Calculations on Ga1 Li1 O6 Sn2 in R3 with r²SCAN yield a lowest zone-center optical phonon frequency (negative if imaginary) of 159.1 cm⁻¹, a relative permittivity εr (electronic contribution, averaged over directions) of 3.946, a n∞ (orientational average) of 1.987 and a linear birefringence (e-ray index minus o-ray index) of -0.016.